Computed values

clean TiN(100), RuO4 adsorbed on a full inhibitor layer of pyridine (bound by pyridine → C5H4N* + ½ H2; 4.5 per nm²), less one molecule per cell,, 1.78 nm² cell
functional: rev-vdW-DF2//r2SCAN+rVV10
remark: not checked against measurements; its electronic state is in doubt
molecular adsorption energy (negative if bound): -4.60 eV

atomic H adsorbed on Co/Si-terminated CoSi(100) precovered with 13.7 Si per nm², 1.17 nm² cell
functional: optB88-vdW//rev-vdW-DF2
remark: the same calculation in rev-vdW-DF2 missed its lab check on clean surfaces
formation energy (against H2(g)): -0.52 eV
change in adsorption energy from the clean surface (positive if weaker): -0.33 eV

(110) surface of MgF₂, reaction MgCl2* → Mg vacancy + MgCl2(g) at a top Mg atom (originally bonded to 5 F), 1.58 nm² cell
functional: rev-vdW-DF2//r2SCAN+rVV10
remark: not checked against measurements; a state may be metastable
desorption energy of the etch product: 3.90 eV

shorted SrRuO₃(001)/PbTiO₃(001)/SrRuO₃(001) MFM stack (tetragonal P4mm ferroelectric, SrO electrode termination), 17 cation planes thick, ending in TiO2, cubic perovskite SrRuO3 strained to fit the film, abrupt single-domain model, with Sn in place of all the outermost cations at its top interface, polarized away from the top interface, at the interface that the polarization points toward
functional: r2SCAN+rVV10
remark: not checked against measurements
areal density of contacts from the film's Ti to the electrode's Sr: 26.6 per nm²
shortest length of contacts from the film's Ti to the electrode's Sr: 3.43 Å
mean length of contacts from the film's Ti to the electrode's Sr: 3.43 Å
areal density of contacts from the film's Pb to the electrode's Sr: 6.6 per nm²
shortest length of contacts from the film's Pb to the electrode's Sr: 4.00 Å
mean length of contacts from the film's Pb to the electrode's Sr: 4.00 Å

gaseous GeBr⁻, triplet, anion of: bromogermylidyne radical
functional: r2SCAN-D4//ωB97X-D3(BJ)
remark: the singlet is spin-contaminated, so the true gap is probably about twice this
electronic energy of the singlet relative to the triplet: 0.21 eV

scission of surface-bound Al(CH₃)₂ into surface-bound Al(CH₃) and CH₃ on Mo(111)
functional: rev-vdW-DF2
remark: this method puts whole depositions too far uphill
reaction energy (each species adsorbed separately): -0.05 eV

surface reaction WCl₅(ads) + BH₂(ads) → WCl₄(ads) + BH₂Cl(ads) on W(110)
functional: optB88-vdW//rev-vdW-DF2
remark: this method puts whole depositions too far uphill
reaction energy (each species adsorbed separately): -0.05 eV

dissociation step *CH₂CH → *CH₂ + *CH on the (110) facet of IrAl terminated by both Al and Ir
functional: RPBE//rev-vdW-DF2
activation barrier from the adsorbed reactant: 1.51 eV